[r2SCAN+rVV10] HCl-adsorbed hydroxylated β-Ga2O3(010) (0.7 HCl/nm² on a surface with 5.8 terminal and 5.8 bridging OH/nm²), surface unit cell of 1.37 nm²: number of back bonds broken in the simulation cell = 0.0
[r2SCAN+rVV10] clean p(2×2)-reconstructed Si(100) surface with asymmetric (buckled) dimers after uptake of 8.5 Br atoms/nm², surface unit cell of 1.18 nm² (remark: a rebuilt layer, which a real surface needn't reach): number of back bonds broken in the simulation cell = 3
[r2SCAN+rVV10] initially clean Ir(111) after adsorption of 5.2 Cl atoms per nm², surface unit cell of 0.76 nm²: number of back bonds broken in the simulation cell = 0.0
[r2SCAN+rVV10] a rearranged form of fluorinated rutile TiO2(110), with terminal F and bridging F, after replacing 5.2 O per nm² by 2 F each, 1.15 nm² cell (remark: a rebuilt layer, which a real surface needn't reach; sensitive to the slab's thickness): number of back bonds broken in the simulation cell = 8
[r2SCAN+rVV10] initially bare amorphous HfO2, after adsorbing 15.1 HCl per nm², 1.20 nm² cell (remark: a rebuilt layer, which a real surface needn't reach; one patch of a glass that a learned potential made): number of back bonds broken in the simulation cell = 15
[r2SCAN+rVV10] initially clean Al(110) after adsorption of 17.8 S atoms per nm², surface unit cell of 0.90 nm² (remark: a rebuilt layer, which a real surface needn't reach): number of back bonds broken in the simulation cell = 54
[r2SCAN+rVV10] initially bare Si0.5Ge0.5(100), with buckled dimers (p(2×2)), after adsorbing 4.9 F per nm², 1.23 nm² cell (remark: a rebuilt layer, which a real surface needn't reach; one random arrangement of the alloy): number of back bonds broken in the simulation cell = 5
[r2SCAN+rVV10] originally bare (010) face of alpha-MoO3 after uptake of 7.0 HF molecules per square nanometer, surface unit cell of 1.29 nm² (remark: a rebuilt layer, which a real surface needn't reach; the slab may be too thin): number of back bonds broken in the simulation cell = 5